DFT results

3C-SiC:S (F-43m, [S] = 3.0×10²¹ cm⁻³, 6.25% of Si sites), neutral impurities periodically arranged on sites of 3m symmetry, undoped crystal's r2SCAN cell dimensions, no spin-orbit interaction | LAK on r2SCAN geometries (remark: not checked against measurements; another form is close in energy, and other methods may prefer it) | mean energy of the S s level in the conduction band (above the valence band edge) 3.07 eV | bottom of the S s level in the conduction band (above the valence band edge) 2.75 eV | top of the S s level in the conduction band (above the valence band edge) 3.27 eV | filling of the S s level in the conduction band 0.0 % | share on S of the S s level in the conduction band 29 %